DFT results

crystal	symmetry	functional	remark	ΔE<sub>mix</sub> vs. C222 HfZr<sub>2</sub>TiO<sub>8</sub> and C222 HfZr<sub>2</sub>TiS<sub>8</sub> [meV atom⁻¹]
HfZr2TiS4O4	C2	r²SCAN	doubtful: the cell and its end members may not have kept one structure	204.8
HfZr<sub>2</sub>TiS<sub>6</sub>O<sub>2</sub>	C2	r²SCAN	doubtful: the cell and its end members may not have kept one structure	210.3